DFT results

Within r2SCAN+rVV10, the reaction O-Si(OH)(OEt)2* + H2O → O-Si(OH)2(OEt)* + EtOH (co-reactant's ligand exchange; following O-H* + Si(OEt)4 → O-Si(OEt)3* + EtOH and then O-Si(OEt)3* + H2O → O-Si(OH)(OEt)2* + EtOH; the grafted Si is bonded to one O of the surface) on (101)-oriented alpha-cristobalite SiO2 with a silanol number of 4.9 OH/nm2 (all single silanols) (simulation box cross-sectional area: 1.63 nm2) (remark: this method missed its lab check on barriers; a higher saddle may lie on the way) is found to have an E(TS) − E(adsorbed reactants) of 1.22 eV, an energy of the transition state with respect to the infinitely separated reactants of 0.41 eV and an E(TS) − E(adsorbed products) of 1.13 eV.
Within r2SCAN+rVV10, the reaction SiH3* → SiH2* + H* (decomposition of an adsorbed fragment; the group's H moves to a surface Ge atom that is three or more bonds from its site, and its Si atom bonds to a surface Ge atom that is two bonds from its site) at the two atoms of one dimer (Ge-SiH3 and Ge-H) on otherwise bare Ge(001)-(2×1) strained −3.0% in plane (slab model with a 2.41 nm² lateral cell) (remark: this method missed its lab check on barriers; a lower path may exist; a state with two lone dangling bonds may have a lower, spin-polarized form) is found to have an activation energy barrier (E_a) of 1.56 eV and a reverse barrier of 1.43 eV.
Within HSE06-D3(BJ)//r2SCAN+rVV10, the ligand transfer Cl* + CF3COOH → CF3COO* + HCl, which hands CF3COO to a top Mg atom (originally bonded to 5 Cl) on MgCl2(10-14) slab (periodic surface cell, 1.56 nm² in area) (remark: r2SCAN+rVV10 missed its lab check on barriers; a lower path may exist) is found to have a forward activation barrier starting from the adsorbed reactant of 0.73 eV, an E_TS relative to the separated reactants of -0.26 eV, a reverse reaction barrier with the products still adsorbed of 0.11 eV and an overall barrier height with desorption, max(E_j − E_i) for state j after state i of 0.95 eV.
The reaction Si2H6(g) → SiH3* + SiH3* (dissociative adsorption; SiH3 goes to the Ga atom and SiH3 to the As atom) at two top atoms that face each other across a trough (bare Ga and bare As) on adsorbate-free GaAs(110) (slab model with a 1.35 nm² lateral cell) was studied in ωB97M-V//r2SCAN+rVV10 (remark: r2SCAN+rVV10 missed its lab check on barriers), where its surface reaction barrier from the adsorbed reactant, E_act equals 1.73 eV, its TS energy vs. separated reactants equals 1.05 eV, its reverse barrier equals 1.50 eV and its overall reaction barrier, maximum energy rise from any state to a subsequent state equals 1.73 eV.